| formula | system | functional | remark | result |
|---|---|---|---|---|
| oxygen-vacancy–hydrogen complex near the interface of an amorphous HfO2 film on amorphous InGaZnO4 | depth in a-HfO2 = 0.0 Å, relative to interface 1 | DFT (r2SCAN) | one site in one model; includes a wider rearrangement of the stack; a lower structure may be missing; the passivant doesn't stay bonded at the defect; its depth differs with its charge; not checked against measurements | binding energy of H relative to interstitial H at 5.6 Å into the amorphous HfO2, positive for bound, EF at the a-InGaZnO4 VBM 0.04 eV; binding energy relative to interstitial H 5.6 Å into amorphous HfO2, bound positive, midgap Fermi level of amorphous InGaZnO4 0.04 eV; E_bind (> 0 if bound) relative to interstitial H 5.6 Å into amorphous HfO2, EF at CBM (a-InGaZnO4) 0.04 eV |
| oxygen-vacancy–hydrogen complex near the interface of an amorphous HfO2 film on amorphous In3GaZn2O8 | depth in a-HfO2 = 0.1 Å, relative to interface 1 | hybrid DFT (HSE06) | one site in one model; a lower structure may be missing; the passivant doesn't stay bonded at the defect; binding against interstitial H probably comes from the glass's unlike sites, not an attraction; includes a wider rearrangement of the stack; not checked against measurements | binding energy relative to interstitial H 5.6 Å into amorphous HfO2, bound positive, midgap Fermi level of amorphous In3GaZn2O8 0.93 eV |